Calculations on a surface O atom (bonded to 2 Ga, and to Al of the adsorbate; 0.4 Å above the adsorbate-free surface's top heavy atom) beside reacted AlEt3 (split into C4H10Al (on Ga and O) and C2H5 (on Ga)) on bare (010) β-Ga2O3 (adsorbed at an areal density of 0.73/nm²) with r2SCAN+rVV10 (remark: the surface is metastable, as it has a lower form; other products may be lower) yield a minimum bond distance r_min(O–Ga) of 1.89 angstrom, a longest O-Ga bond distance of 1.91 angstrom and a substrate–adsorbate bond distance d(O–Al) of 1.82 angstrom.